Calculations on InLa6Pb3 (Pmm2) with PET-MAD-S 1.6 (machine-learned potential) yield a formation energy from the elements of -0.64 eV atom⁻¹. With r²SCAN+rVV10, we obtain for AgNiP (I4/mmm) a formation energy from the elements of -0.12 eV atom⁻¹. With r²SCAN+rVV10, we obtain for BrHPbSe (C2/m) a formation energy from the elements of -0.62 eV atom⁻¹. With r2SCAN, we obtain for tI16-B2CO a formation energy from the elements of -0.98 eV atom⁻¹. With r2SCAN, we obtain for CdCu2GeSSe3 (Cm) a formation energy from the elements of -0.45 eV atom⁻¹. Calculations on CdAl2SnO6 (P-3m1) with rVV10 yield a formation energy from the elements of -2.18 eV atom⁻¹. Calculations on CsGaCdBr6 (P312) with r2SCAN yield a formation energy from the elements of -1.32 eV atom⁻¹. With PBEsol, we obtain for AgCu2Sr (R-3m) a formation energy from the elements of -0.04 eV atom⁻¹. Calculations on HfSe2Te2V (P-6m2) with r²SCAN+rVV10 yield a formation energy from the elements of -0.71 eV atom⁻¹. Calculations on CuGaSnTe4 (I-4) with LDA yield a formation energy from the elements of -0.18 eV atom⁻¹. With PBEsol, we obtain for NaLuO2 (P63/mmc) a formation energy from the elements of -2.83 eV atom⁻¹. Calculations on Al6P5Sb (P3m1) with PET-OMat-S (machine-learned potential) yield a formation energy from the elements of -0.50 eV atom⁻¹. Calculations on AgHf (P21/m) with PBEsol (remark: doubtful: it relaxed to a cell whose proportions differ from the given one's by over 8%) yield a formation energy from the elements of 0.04 eV atom⁻¹. Calculations on O3SrTi (R3c) with r2SCAN yield a formation energy from the elements of -3.46 eV atom⁻¹. When O3SrTi (perovskite, Pm-3m) is measured, the formation enthalpy is -397 kcal/mol, or -3.44 eV/atom (298 K). With SevenNet-0+D3(BJ) (machine-learned potential), we obtain for NaNbSe3 (R-3) a formation energy from the elements of -0.78 eV atom⁻¹. With PET-OMat-S (machine-learned potential), we obtain for AgGa3Y4 (P4/mmm) a formation energy from the elements of -0.55 eV atom⁻¹.